Computed values

Within optB86b-vdW on r2SCAN geometries, Al solute in tetragonal dimolybdenum nitride (Mo2N) (space group I41/amd) (element-rich limits at μi = μi(pure element) or where a vacancy formation energy reaches zero, other compounds neglected) (remark: not checked against measurements; the host's order may not be its lowest; the perfect host can distort, which makes this less sure; a lower, rearranged form of the interstitial may be missing; a lower, disordered structure isn't counted; this route is in doubt) is found to have a Mo-rich equilibrium activation enthalpy of interstitial diffusion, with its most stable site as the zero of energy of 6.29 eV and a N-rich equilibrium activation enthalpy of interstitial diffusion, with its most stable site as the zero of energy of 6.54 eV.

Ru solute in cubic niobium monocarbide (NbC) (space group Fm-3m) (element-rich limits at μi = μi(pure element) or where a vacancy formation energy reaches zero, other compounds neglected) was studied in DFT-r2SCAN (remark: not checked against measurements; this route is in doubt), where its Nb-rich equilibrium activation enthalpy of interstitial diffusion, with its most stable site as the zero of energy equals 6.85 eV and its C-rich equilibrium activation enthalpy of interstitial diffusion, with its most stable site as the zero of energy equals 6.91 eV.